Simulation summary

r²SCAN+rVV10 predicts that substitutional defect S_W in an unsupported 2H-WS2 sheet one monolayer thick (remark: an unsure charge correction; such values missed their lab check) has a (-1/-2) thermodynamic transition level above the valence band edge of 2.61 eV, a (-1/-2) thermodynamic transition level below the conduction band edge of -0.64 eV and a Fermi-level position of the -1/-2 charge-state transition, with the vacuum level as zero of -3.34 eV.
r²SCAN predicts that iridium substituting for silicon (Ir_Si) in zinc-blende Si0.5Ge0.5 (space group F-43m, no. 216) (alloy with ordered site occupancies, energetically preferred defect structure taken separately for each charge) (remark: not checked against measurements) has a (+1/0) thermodynamic transition level above the valence band edge of 0.41 eV, a pressure dependence of the (+1/0) level above EV, d(ET − EV)/dP of -1 meV/GPa and a pressure coefficient of the depth of the (+1/0) charge transition level below the conduction band edge of -17 meV/GPa.